DFT results

Q: What does r2SCAN give for I trapped at a vacancy of C in TaC [Fm-3m] (I next to 6 Ta and 12 C) (remark: not checked against measurements; the small cell strains the interstitial, raising its energy; the small cell strains the trapped impurity, raising its energy)?
A: The binding energy E$_b$ between the vacancy and the I interstitial (zero-point vibrations omitted, positive if binding is favourable) is 5.33 eV and the interstitial I–vacancy binding energy including zero-point energy (positive = attractive) is 5.33 eV.

Q: What does RPBE on rescaled r2SCAN geometries give for I trapped at a vacancy of Al in Ni3Al [Pm-3m] (I next to 12 Ni) (remark: not checked against measurements; run without spin, though r2SCAN would give the crystal moments; the lowest interstitial has a host atom off its site, which may take a high barrier to reach; in the undisturbed crystal it would dissolve less, bind to vacancies much more strongly and perhaps move faster; the small cell strains the interstitial, raising its energy)?
A: The binding energy E$_b$ between the vacancy and the I interstitial (zero-point vibrations omitted, positive if binding is favourable) is 5.77 eV and the zero-point-corrected vacancy binding energy E$_{bind}$ of interstitial I (ZPE from r2SCAN, positive when binding is favorable) is 5.77 eV.